Calculated properties

[r2SCAN+rVV10] Cl2 on 2×1-reconstructed Si0.5Ge0.5(100) with both atoms of each dimer capped by one Cl, coverage 0.82 × 10¹⁴ cm⁻², molecular state (remark: one random arrangement of the alloy; at best metastable, as a reacted form is lower in r2SCAN+rVV10): deformation energy of the surface = 0.00 eV, deformation energy of the adsorbate = 0.00 eV, interaction energy of the deformed adsorbate and surface = -0.21 eV, nonlocal dispersion term of the adsorption energy = -0.12 eV, zero-point energy change on adsorption = 0.01 eV, highest harmonic wavenumber of the adsorbate = 526 cm-1
[r2SCAN+rVV10] V(NEtMe)4 adsorbed on hydroxylated α-Al2O3(0001), with 15.3 bridging OH per nm², coverage 0.73 × 10¹⁴ cm⁻², molecular state: deformation energy of the surface = 0.01 eV, deformation energy of the adsorbate = 0.07 eV, interaction energy of the deformed adsorbate and surface = -1.04 eV, nonlocal dispersion term of the adsorption energy = -0.70 eV
[r2SCAN+rVV10] CHF3 adsorbed on the hydroxylated anatase TiO2 (001) surface (4.7 terminal OH nm⁻²), coverage 0.78 × 10¹⁴ cm⁻², molecular state (remark: the real surface's reconstruction is left out): deformation energy of the surface = 0.02 eV, deformation energy of the adsorbate = 0.01 eV, interaction energy of the deformed adsorbate and surface = -0.39 eV, nonlocal dispersion term of the adsorption energy = -0.16 eV, zero-point energy change on adsorption = 0.02 eV, highest harmonic wavenumber of the adsorbate = 3140 cm-1
[r2SCAN+rVV10] BuOH adsorbed on amorphous SiO2 with 4.1 OH per nm², coverage 0.69 per nm², intact (remark: one small patch, and a learned potential made the glass; the surface is metastable, as it has a lower form): deformation energy of the surface = 0.10 eV, deformation energy of the adsorbate = 0.03 eV, interaction energy of the deformed adsorbate and surface = -1.32 eV, nonlocal dispersion term of the adsorption energy = -0.39 eV